Formula & Case & Functional & Shortest Al–N bond length [angstrom] & max. Al-N bond distance [angstrom] & Al–N bond length to the adsorbate [angstrom] \\
\hline
bare AlN (10-10) substrate & surface Al atom (bonded to 3 N, and to N of the adsorbate; 0.1 Å below the adsorbate-free surface's top heavy atom) beside intact adsorbed N2, at a coverage of 1.08/nm² & r²SCAN+rVV10 & 1.77 & 1.85 & 2.13 \\